Computed values

F diffusion along the Σ11 (332)[1-10] symmetric tilt grain boundary in bcc Mo by DFT-r2SCAN (remark: this method missed its lab check) => migration barrier of the interstitial F (along [1-10]) 2.01 eV, migration barrier of the interstitial F (along [11-3]) 1.06 eV